Calculated properties

inverse Heusler Mn2CoGa, Fe-for-Mn substitution (next to 4 Co and 4 Mn), substitution level 1/16 / DFT-r2SCAN / electronic density of states near the Fermi level (within about 0.4 eV) 0.354 states/eV per atom / spin polarization near E_F 12.31 % / net magnetic moment of the simulation cell (spin only) 65 Bohr magnetons / maximum atom-resolved spin moment 3.704 Bohr magnetons
Sc6Zr2Ag intermetallic, slab model of the (10-10) surface, about 15 Å thick, orientation given in the ordered crystal's axes, with hafnium in place of the outermost scandium / BEEF-vdW / work function Φ 3.98 eV
Ra2Bi3SbO12 (space group C2) / DFT-r2SCAN / average distance from Bi to its 6 nearest neighbors 2.120 angstrom / average distance from Sb to its 6 nearest neighbors 2.006 angstrom
hexagonal scandium nickel phosphide Sc2Ni12P7 (space group P-6), Ta-for-Sc substitution (15-fold site), substitution level 1/4 / MS1 / electronic density of states near the Fermi level (within about 0.4 eV) 0.481 states/eV per atom
monoclinic hafnium germanide HfGe2 (space group C2/c), Zr-for-Hf substitution, substitution level 1/10 / DFT-r2SCAN / electronic density of states near the Fermi level (within about 0.4 eV) 0.269 states/eV per atom
monoclinic lanthanum tungsten oxide La2W3O12 (space group C2/c), Cd-for-La substitution, substitution level 1/4 / DFT-HSE06 / computed max. energy gap near E_F 2.980 eV / computed E_LUMO − E_HOMO 2.392 eV / net magnetic moment of the simulation cell (spin only) 1 Bohr magnetons / maximum atom-resolved spin moment 0.671 Bohr magnetons
rhombohedral TaWS2Se2 (space group R3m) / rVV10 / ΔH_f -0.79 eV/atom
trigonal zirconium niobium molybdenum sulfide ZrNb2MoS8 (space group P3m1) / HSEsol / maximum atom-resolved spin moment 0.626 Bohr magnetons
orthorhombic La2AsTe (space group Pmmn) / DFT-r2SCAN / atomic volume 32.0 Å^3/atom
Sr2FeTaO6, (010) film, about 11 Å thick / DFT-PBEsol (remark: not the ground state) / EA 4.58 eV
tetragonal Pd5Ag4Zn intermetallic (space group P4/mmm), (110) face, slab thickness = 8.0 Å / DFT-r2SCAN / surface energy per unit area 1.36 J/m²
Sn2Ge3 (space group I41), neutral Ge vacancy (next to 2 Ge and 2 Sn), 30-atom cell / DFT-r2SCAN / electronic density of states near the Fermi level (within about 0.4 eV) 0.186 states/eV per atom
Li6S2Se (space group C2/m), As substituting for S, 1 in 8 / DFT-HSE06 / computed max. energy gap near E_F 2.553 eV / computed E_LUMO − E_HOMO 0.000 eV / net magnetic moment of the simulation cell (spin only) 1 Bohr magnetons / maximum atom-resolved spin moment 0.344 Bohr magnetons
HfTi2N2 (space group Immm), (100) surface, 4.6 Å film / DFT-r2SCAN / surface energy per unit area 2.98 J/m²
tetragonal CeIr2Sn2 intermetallic (space group P4/nmm), (100) face, slab thickness = 8.8 Å / DFT-PBEsol / ⟨d_NN⟩ 2.698 angstrom / height difference between the highest and lowest nuclei in the film 7.609 angstrom / shortest interatomic distance 2.638 angstrom
monoclinic Al7P5As2 (space group Cm), neutral missing Al atom (site 1 of 7), 42-atom supercell, elemental reference states / PBEsol+D3(BJ) (remark: doubtful: it includes the strain energy of another functional's geometry) / E_form 5.37 eV
InNbO4 (space group P2/c), Cu substituting for In, 25% Cu / WC / net magnetic moment of the simulation cell (spin only) 2 Bohr magnetons / maximum atom-resolved spin moment 0.831 Bohr magnetons
BaAg2InSn (space group Imm2) / DFT-PBEsol / electronic density of states near the Fermi level (within about 0.2 eV) 0.437 states/eV per atom / polycrystalline shear modulus in the Voigt-Reuss-Hill approximation 18.50 GPa / modulus of elasticity (Hill average) 49.87 GPa / ν_H 0.347 / longitudinal wave speed c_L in a polycrystal 3.251 km/s / transverse sound velocity v_t of the polycrystalline aggregate 1.572 km/s
cubic MgZrPtPd intermetallic (space group F-43m) / r²SCAN+SOC / electronic density of states near the Fermi level (within about 0.4 eV) 0.559 states/eV per atom
orthorhombic Ga2BAs2Sb (space group Imm2), (100) face, slab thickness = 3.9 Å / DFT-PBEsol / ionization potential 5.17 eV
monoclinic hafnium zirconium niobium nitride Hf3Zr3Nb2N8 (space group C2/m), neutral missing N atom (site 3 of 4), 48-site supercell / DFT-r2SCAN / average outward relaxation of the first-neighbor shell around the defect 0.038 angstrom / largest displacement of a host atom 0.127 angstrom
triclinic FrBrCl3 (space group P1) / LAK / computed max. energy gap near E_F 2.938 eV / computed E_LUMO − E_HOMO 2.938 eV
tetragonal zirconium selenide Zr3Se (space group I-4), (110) face, slab thickness = 7.8 Å / r²SCAN+D3(BJ) / electronic density of states near the Fermi level (within about 0.2 eV) 0.937 states/eV per atom
La2Pt3Sn (space group P63/mmc), Sb substituting for Sn, 1 in 6 / DFT-r2SCAN / electronic density of states near the Fermi level (within about 0.4 eV) 0.630 states/eV per atom
monoclinic Sn2Sb2Te5 (space group Cm), neutral missing Sb atom (site 1 of 2), 36-atom supercell, elemental reference states / DFT-r2SCAN (remark: doubtful: it includes the strain energy of another functional's geometry) / E_form 0.56 eV
rhombohedral calcium indium tin oxide CaIn2SnO6 (space group R3), neutral F at an interstitial site, 30-atom supercell, elemental reference states / optPBE-vdW (remark: doubtful: it includes the strain energy of another functional's geometry) / E_form -0.04 eV
rhombohedral Ti (space group R-3m), (11-20) face, slab thickness = 4.3 Å / DFT-PBEsol / electronic density of states near the Fermi level (within about 0.2 eV) 1.752 states/eV per atom
tetragonal Sr2Sb2Te (space group I4/mmm), (101) face, slab thickness = 8.3 Å / DFT-HSE06 / computed minimum direct energy gap 0.580 eV
tetragonal MgPd3Au12 intermetallic (space group P4/mmm), neutral missing Pd atom (site 1 of 2), 32-site supercell / DFT-PBEsol / electronic density of states near the Fermi level (within about 0.4 eV) 0.323 states/eV per atom
orthorhombic hafnium titanium nitride HfTi7N4 (space group Imm2) / DFT-PBEsol / atomic volume 12.4 Å^3/atom
rhombohedral manganese carbide Mn3C2 (space group R-3c) / DFT (LDA) (remark: doubtful: it includes the strain energy of another functional's geometry) / ΔH_f -0.01 eV/atom
tetragonal lanthanum palladium nitride La2PdN2 (space group I4/mmm) / DFT-r2SCAN / bulk modulus B 117 GPa